DFT results

* Ag2CdGeSe2Te2 (Fmm2), (110) surface, 9.2 Å film: DFT-PBEsol ionisation energy 5.18 eV
* ordered GeSe0.25Te0.75(110) surface (P2/c, #13), 10.4 Å thick film: optB86b-vdW (remark: doubtful: the cells may differ in a second way, such as a distortion that only some of them made, so their differences needn't come from the stated change) ionisation energy 4.65 eV
* SrScAgSeTe2 (Cmcm), (010) surface, 14.1 Å film: vdW-DF3-opt2 ionisation energy 3.45 eV
* Ba4Br5Sb(110) surface (C2/m, #12), 19.0 Å thick film: DFT (LDA) ionisation energy 4.15 eV